compound  symmetry  case  lab value  theory  result
Ni2In3  P-3m1  -  -  r2SCAN  average DOS within approximately ±0.2 eV of the Fermi level 0.307 states/eV per atom
Sr2HfRuO6  I4/m  constrained to the Sr2TiRuO6 lattice  -  PBE  average DOS within approximately ±0.2 eV of the Fermi level 0.245 states/eV per atom; spin polarization near the Fermi level -95.38 %; largest local spin magnetic moment μ_spin 1.203 Bohr magnetons
NbMn2Al  Fm-3m  -0.5% biaxial strain in the (001) plane  -  PBE  average DOS within approximately ±0.2 eV of the Fermi level 0.756 states/eV per atom; Fermi velocity averaged over the Fermi surface 2.298 10⁵ m/s; spin polarization near the Fermi level -97.07 %; largest local spin magnetic moment μ_spin 1.175 Bohr magnetons; strain energy per atom 0.749 meV atom⁻¹; mean biaxial stress (tension positive) -1.531 GPa
L10 NiZn  -  -  -  LDA  average DOS within approximately ±0.2 eV of the Fermi level 0.278 states/eV per atom; Fermi velocity averaged over the Fermi surface 8.133 10⁵ m/s
Cu  -  -  shear modulus 48 GPa (polycrystal, 293 K), Young's modulus 120 GPa (hard drawn), C11 169 GPa (cubic, 298 K), C12 123 GPa (fcc, single crystal, 298 K)  PBEsol  average DOS within approximately ±0.2 eV of the Fermi level 0.299 states/eV per atom; Fermi velocity averaged over the Fermi surface 10.85 10⁵ m/s; G_H 60.07 GPa; Young's modulus (Voigt–Reuss–Hill average) 161.1 GPa; elastic constant C11 209.2 GPa; elastic constant C12 147.7 GPa
Ir2Si  P6_3/mmc  under 20 GPa pressure  -  WC  average DOS within approximately ±0.2 eV of the Fermi level 0.452 states/eV per atom
awaruite (Ni3Fe)  -  -  ordered moment 2.99 μB (Cu3Au type, for Fe, ordered state)  PBE  average DOS within approximately ±0.2 eV of the Fermi level 0.735 states/eV per atom; spin polarization near the Fermi level -57.91 %; largest local spin magnetic moment μ_spin 2.864 Bohr magnetons
PtPdSi2  P2_1/m  ε_biax = -3% in the (001) plane  -  PBE  average DOS within approximately ±0.2 eV of the Fermi level 0.259 states/eV per atom
Hf2ZrTiN4  Cm  -1.5% biaxial strain in the (001) plane  -  PBE  average DOS within approximately ±0.2 eV of the Fermi level 0.337 states/eV per atom
ReMoSSe3  P3m1  -  -  LDA  average DOS within approximately ±0.2 eV of the Fermi level 0.460 states/eV per atom
TiNbN2  I4_1/amd  -  -  WC  average DOS within approximately ±0.2 eV of the Fermi level 0.456 states/eV per atom
HfPtSe3Te  P3m1  -  -  LDA  average DOS within approximately ±0.2 eV of the Fermi level 0.210 states/eV per atom